Computed values

A (1 1 0) slab of Ti3MgN4 (Cmmm) (top layer a half layer of MgTi, then 2 N) was studied in DFT-r2SCAN, where its workfunction equals 3.94 eV. Within DFT-r2SCAN, a (0 0 1) slab of Ba6Si2O (P21/c) (top layer O, then 2 Ba, from the bulk band edges) is found to have an ionization potential of 2.01 eV.